Calculated properties

| Compound | Case | Theory | Remark | Result |
|---|---|---|---|---|
| H-terminated Si(001)-(2×1) under −3.0% in-plane strain | reaction H* + H* → H2(g) (recombinative desorption; both atoms leave one Si atom) with both atoms from the first of two neighbouring top atoms that aren't dimerised (SiH-H and SiH-H), surface supercell of 2.22 nm² | ωB97M-V//r2SCAN+rVV10 | r2SCAN+rVV10 missed its lab check on barriers | activation barrier 2.09 eV; reverse barrier (from the adsorbed products) 0.36 eV; overall barrier (largest rise from any state to a later one, desorption included) 2.09 eV |
| hydroxylated α-cristobalite SiO2(101) with 4.9 single silanols per nm² | reaction O-SiH2(NHtBu)* + NH3 → O-SiH2(NH2)* + tBuNH2 (co-reactant's ligand exchange; following O-H* + SiH2(NHtBu)2 → O-SiH2(NHtBu)* + tBuNH2; the grafted Si is bonded to one O of the surface), surface supercell of 1.63 nm² | ωB97M-V//r2SCAN+rVV10 | r2SCAN+rVV10 missed its lab check on barriers; a higher saddle may lie on the way; a lower path may exist | activation barrier (from the adsorbed state) 0.93 eV; transition-state energy (relative to the separated reactants) 0.32 eV; overall barrier (largest rise from any state to a later one, desorption included) 1.04 eV |